First-principles data

At the MACE-MPA-0 (machine-learned potential) level, rhombohedral Hg4SSe3 (R3m) shows a heat of formation of -0.19 eV per atom.
According to optB88-vdW, hexagonal CScSnZr (P-6m2) has a heat of formation of -0.85 eV per atom.